r²SCAN+rVV10 predicts that Ag$_2$CuSbTe$_4$ (111) (I$\bar{4}$2m, no. 121) has a surface energy of 0.38 J/m².

DFT-r2SCAN gives the (114) surface of La3ZrPd12 (P4/mmm) a surface energy of 1.34 J/m².

DFT-r2SCAN predicts that Ta$_2$O$_5$ (11$\bar{2}$) (C2, no. 5) (remark: perhaps lowered by a distortion) has a surface energy of 0.32 J/m².

DFT-r2SCAN gives AgZn$_2$AlS$_4$ (102) (I$\bar{4}$2m, no. 121) a surface energy of 0.56 J/m².